Simulation summary

According to HSE06, BaCa2Zn2Cd2 (R-3m) (remark: doubtful: it includes the strain energy of another functional's geometry) has a formation energy of -0.20 eV atom⁻¹.

At the r²SCAN level, Ca4LaLuGe2N2 (#123) (m/n superlattice, m = 1, n = 1) shows a DOS within ~0.4 eV of E_F of 0.055 states/eV per atom.

At the OFR2 level, Y4PdAuPb2 (#6) (m/n superlattice, m = 1, n = 1) shows a DOS within ~0.4 eV of E_F of 0.621 states/eV per atom.

According to PET-OMAD-S (machine-learned potential), Ti2TaNbC3 (#8) (m/n superlattice, m = 1, n = 1) has a G_VRH of 133.6 GPa, a VRH-averaged elastic modulus E of 332.7 GPa, a largest normal-mode wavenumber at the simulation cell's Brillouin-zone center of 693.6 cm-1, a polycrystalline Poisson's ratio ν (Hill average) of 0.245, a polycrystalline longitudinal elastic wave velocity v_l of 6.954 km/s and a S-wave velocity of the polycrystalline material of 4.042 km/s.